DFT results

angelellite (Fe4O3(AsO4)2) (P-1), at 300 K; r2SCAN+U; median free path (heat carriers): 49 nm; median speed (heat carriers): 3.5 km/s; median lifetime (heat carriers): 12 ps
orthorhombic DyNiIn2 (#63); r²SCAN; superconducting temperature at other mu star without 4f moments (0.10): 0.00 K; superconducting temperature at other mu star without 4f moments (0.16): 0.00 K